Formula	Symmetry	Case	Theory	Remark	Energy of substitution [eV]
Ti₃Sb	Pm-3n, #223	point defect P_Sb, 1-in-8 replacement	DFT-r2SCAN	-	-0.69
Pd₂CaPAs	I4mm, #107	point defect Sn_As, 1-in-9 replacement	AM05	doubtful: it includes the strain energy of another functional's geometry	0.50